First-principles data

the gas-phase dissociative ionization e⁻ + GeH3(OMe) → GeH3 + OCH3⁺ (rearranged) + 2 e⁻ by r2SCAN-D4//ωB97X-D3(BJ) (remark: not checked against measurements) => thermochemical threshold energy at 0 K 10.87 eV
InGaZnO4 in a low-density amorphous state at 5.24 g/cm³, O atom (bonded to 1 Ga and 2 Zn; to 1 In, 1 Ga and 1 Zn without the defect; 3.14 Å from the defect) at interstitial H (charge -1; as a hydroxyl; nearest metals Zn at 2.4 Å, Zn at 2.5 Å, Zn at 2.6 Å, In at 3.1 Å and Ga at 3.3 Å) by HSE06 on r2SCAN geometries (remark: such values missed their lab check; a learned potential made the glass; metals trap two of the electrons, and in HSE06 such forms are almost never as stable as charge +1; includes a lasting rearrangement of the glass) => quadrupole coupling C_Q of ¹⁷O 5.69 MHz
SiO2 (silicon(IV) oxide), O PKA, α-quartz form, 0 K, 180-atom system, one knock-on event transferring 17.2 eV in the [1 -0.75 -0.25 0.2] direction to an atom with 2 bonded Si neighbours, aimed 66° away from one, initial line of flight missing the O site 3.0 Å ahead by 1.4 Å by r2SCAN molecular dynamics (remark: may be off, as a trajectory didn't conserve energy well) => distance of the struck atom from its site (at 3.14 fs) 0.45 Å, distance of the struck atom from its site (at 3.95 fs) 0.56 Å, distance of the struck atom from its site (at 5.58 fs) 0.78 Å, distance of the struck atom from its site (at 8.15 fs) 1.12 Å, distance of the struck atom from its site (at 13.05 fs) 1.66 Å, distance of the struck atom from its site (at 19.73 fs) 2.20 Å
loss of one H atom from adsorbed CH2CHCO to the Ru(0001) surface, leaving CHCHCO* and H* by RPBE//rev-vdW-DF2 => activation barrier from the adsorbed reactant 0.24 eV
face-centered tetragonal indium metal by r2SCAN + SOC + Boltzmann transport => electron mean free path at 295 K, as ρλ over the phonon-limited resistivity (along a) 7.46 nm, electron mean free path at 295 K, as ρλ over the phonon-limited resistivity (along c) 6.48 nm, current-weighted electron mean free path at 295 K (along a) 7.57 nm, current-weighted electron mean free path at 295 K (along c) 7.18 nm
an isolated pair of neutral Sc and Ni atoms, lowest electronic state found, classical scattering by the repulsive part of the potential, by centre-of-mass energy by scalar-relativistic CCSD(T) (remark: not checked against measurements) => momentum-transfer cross section (at 100 eV) 2.99 Å², momentum-transfer cross section (at 300 eV) 1.84 Å², momentum-transfer cross section (at 1000 eV) 1.00 Å², momentum-transfer cross section (at 3000 eV) 0.508 Å²
H-covered Si(001)-2×1 with rebonded SB steps, reaction H* + H* → H2(g) (recombinative desorption) at two neighbouring rebonded atoms at a step's foot (Si-H and Ge-H), 4.73 nm² cell by transition-state theory on rev-vdW-DF2//r2SCAN+rVV10 (remark: r2SCAN+rVV10 missed its lab check on barriers) => log10 of the rate constant of crossing the barrier in s⁻¹ (400 °C) 1.8, log10 of the rate constant of crossing the barrier in s⁻¹ (600 °C) 4.7, log10 of the rate constant of crossing the barrier in s⁻¹ (800 °C) 6.5, log10 of the rate constant of crossing the barrier in s⁻¹ (1000 °C) 7.8
CH3C(CH2)NH2(ads) → CH2C(CH2)NH2(ads) + H(ads) on Al-terminated θ-phase CuAl2(001) by rev-vdW-DF2 => C-H distance in the transition state (breaking bond) 1.58 Å, magnitude of the transition state's imaginary frequency (rigid slab) 713 cm-1, net Bader charge on the adsorbate in the transition state -1.05 e, zero-point correction to the forward barrier -0.17 eV
amorphous Si3N4 with 4.3 NH2 and 4.3 NH per nm², reaction N-H* + Ru(PhEt)(Et-chd) → N-Ru(Et-chd)(PhEt·H)* (Ru(PhEt)(Et-chd) = (1-ethyl-1,4-cyclohexadiene)(ethylbenzene)ruthenium) at a full inhibitor layer of acetylacetone (enol) (bound by Hacac + NH2* → C5H7O2* + NH3; 3.4 per nm²), less one molecule per cell,, 1.16 nm² cell, gas at 10 Pa by transition-state theory on optB88-vdW//r2SCAN+rVV10 (remark: not checked against measurements; a higher saddle may lie on the way; its edge-sharing tetrahedra may be unusually reactive; one patch of a glass that a learned potential made; the product can fall back, so it assumes a further step that takes 1 s; the slab has a lower form; with estimated vibrations) => log10 of the net rate per site in s⁻¹, ignoring competing reactions (150 °C) -33.2, log10 of the net rate per site in s⁻¹, ignoring competing reactions (250 °C) -29.8, log10 of the net rate per site in s⁻¹, ignoring competing reactions (350 °C) -27.6
4-atom Pt cluster on the Ta(110) surface, most stable configuration found, no reaction with the surface by RPBE (remark: the same calculation in r2SCAN+rVV10 missed its lab check) => binding energy per atom against isolated adatoms (positive if bound) -0.09 eV, energy to detach one atom as an isolated adatom -0.06 eV, energy per atom relative to the bulk metal -1.60 eV, binding energy per atom against free atoms (positive if bound) 6.43 eV, energy to split into adsorbed clusters of 2 and 2 atoms 0.01 eV
fluorosilicate glass (SiOF) with 7 atomic percent fluorine (model composition Si36F8O68), reaction Si-O + H2 → Si-H + H-O of one molecule with one Si-O bond, one reaction site chosen for its low-lying saddle point, scissile bond 1.62 Å, target Si with a first shell of 1 F and 3 O, leaving O shared by 2 Si at an angle of 135° by r2SCAN+rVV10 (remark: not checked against measurements; the glass is a bond-switching model) => energy of the molecule beside the bond before it reacts (relative to the free gas and the empty glass) -0.11 eV
a-Al2O3, reaction Al-O + HBr → Al-Br + H-O of one molecule with one Al-O bond, attack on Al bonded to 4 O, cleaving one typical 1.79 Å bond to O that links 3 Al, at 125° and 134° to that bond by r2SCAN+rVV10 (remark: a learned potential made the glass; other bonds change too; the molecule falls apart with no barrier) => zero-point correction to the reaction energy (from the free gas and the empty glass) 0.18 eV
a-In–Ga–Zn–O with cation ratio In:Ga:Zn = 4:2:3, Ga atom (neighbours O at 1.86, 1.87 and 1.88 Å; H at 1.56 Å; nearest metal In at 3.07 Å; 1.56 Å from the defect) at an O vacancy holding two H (charge 0; as two H on metals; the missing O was bonded to 2 In and 2 Ga; nearest metals Ga at 1.7 Å, Ga at 2.2 Å, In at 2.4 Å, In at 2.4 Å and Zn at 3.6 Å) by r2SCAN (remark: such values missed their lab check; a learned potential made the glass; the sign means little, as η is near 1) => quadrupole coupling C_Q of ⁷¹Ga -19.3 MHz, field-gradient asymmetry η 0.96
CF2 adsorbed on bare Al(111), coverage 0.91 per nm², intact by r2SCAN+rVV10 (remark: at best metastable, as a reacted form is lower in r2SCAN+rVV10) => deformation energy of the surface 0.16 eV, deformation energy of the adsorbate 0.24 eV, interaction energy of the deformed adsorbate and surface -2.08 eV, nonlocal dispersion term of the adsorption energy -0.14 eV, zero-point energy change on adsorption 0.04 eV, highest harmonic wavenumber of the adsorbate 981 cm-1
silicon (001)-2x1 passivated with chlorine except at the sites involved, reaction SiHCl3(g) → SiCl3* + H* (dissociative adsorption) at the two atoms of one dimer (bare Si and bare Si), A_cell = 2.36 nm² by HSE06-D3(BJ)//r2SCAN+rVV10 with a ωB97M-V cluster correction (remark: not checked against measurements) => adsorption energy before reaction (negative if bound) -0.75 eV, reaction energy (from the separated reactants to the product) -2.28 eV
pair of neutral Li and Zr atoms in vacuum, lowest-energy electronic solution found, vs. two non-interacting atoms by scalar-relativistic PBE0 (remark: not checked against measurements) => interaction energy (1.4 Å apart) 5.660 eV, interaction energy (1.5 Å apart) 3.915 eV, interaction energy (1.6 Å apart) 2.793 eV, interaction energy (1.8 Å apart) 1.386 eV, interaction energy (2 Å apart) 0.366 eV, interaction energy (2.2 Å apart) -0.256 eV